First-principles data

| formula | space group | system | theory | remark | result |
|---|---|---|---|---|---|
| rhombohedral vanadium niobium nitride VNb₃N₄ | R3̄m | at p = 8 GPa | PBE | - | DOS near E_F (about ±0.2 eV) 0.599 states/eV per atom |
| monoclinic indium gallium nitride InGa₅N₆ | Cm | - | HSE06@PBE | - | computed energy gap 2.44 eV |
| trigonal aluminum vanadium carbide AlVC₂ | P3m1 | - | TPSS | - | DOS near E_F (about ±0.2 eV) 0.212 states/eV per atom |
| trigonal ordered Sn₀.₅Si₁.₅Ge₃Pb | P31m | - | PET-OMat-S (machine-learned potential) | without LO-TO splitting | highest-frequency Γ mode without LO–TO splitting 329 cm^-1 |
| B3PSb2 | P3m1 | - | PBEsol | - | atomic volume 15.8 Å3/atom |
| Li7NbO6 | R3 | +2% biaxial strain in the (0001) plane, other dimensions held | PBE | doubtful | electron effective mass m* 2.62 m0 |
| trigonal ordered MoSe₀.₇₅Te₁.₂₅ | P3m1 | - | rev-vdW-DF2 | doubtful | harmonic mean of the directional hole effective masses 1.994 m0 |
| rhombohedral ordered Ge₀.₁Si₀.₉ | R3m | - | PBE | - | a-axis lattice constant 3.885 Å; c lattice constant 47.55 Å; theoretical density 2.608 g/cm3; average nearest-neighbor distance 2.370 Å; minimum first-shell distance around Ge 2.394 Å; maximum first-shell bond length around germanium 2.423 Å |
| WSbI | P-6m2 | - | MACE-MPA-0 (machine-learned potential) | doubtful: it includes the strain energy of another functional's geometry | formation energy 0.52 eV atom⁻¹ |
| monoclinic ordered Mg₀.₆Zn₀.₄Se | C2/m | - | PBEsol | - | formation energy -0.90 eV atom⁻¹ |
| orthorhombic ordered Sn₀.₅Si₀.₅O₂ | Cmmm | - | HSE06 | - | computed energy gap 3.68 eV |
| Ta2VC3 | Immm | +1.5% biaxial strain in the (100) plane | LDA | - | DOS near E_F (about ±0.2 eV) 0.428 states/eV per atom; mean in-plane stress (negative in compression) 10.03 GPa |
| tetragonal indium gold phosphide InAuP₂ | P4̄m2 | same cell size and shape as InGaP₂ | LDA | - | computed energy gap 0.00 eV |
| gallium selenide GaSe | - | 2D form | LDA | - | ionisation energy 6.06 eV |
| monoclinic Ga₄AlBAs₆ | Cm | - | MACE-MPA-0 (machine-learned potential) | - | formation energy -0.22 eV atom⁻¹ |
| tetragonal ordered Zr₀.₂₅Ti₀.₇₅O₂ | P4̄m2 | - | PBE+U | - | computed energy gap 2.58 eV |